Task: estimate the r2SCAN+rVV10 result for CH2 adsorbate on non-crystalline SiO2 with an areal density of 4.1 OH groups per nm² (molecular adsorbate, areal density 0.69 nm⁻²) (remark: one small patch, and a learned potential made the glass; the surface is metastable, as it has a lower form; at best metastable, as a reacted form is lower in r2SCAN+rVV10).
Answer: E_def(surface) 0.00 eV, adsorbate preparation energy 0.00 eV, interaction energy between the distorted adsorbate and distorted surface -0.16 eV, non-local van der Waals contribution to the adsorption energy -0.08 eV, adsorption ΔZPE 0.04 eV and highest harmonic wavenumber of the adsorbate 3348 cm-1